Calculated properties

When ScAlTaVO₈ in I4̄ is calculated with LDA+U (remark: doubtful: the cell and its end members may not have kept one structure), the enthalpy of mixing ΔH_mix from the I4̄ end members Sc₂TaVO₈ and Al₂TaVO₈ is 70.24 meV per atom.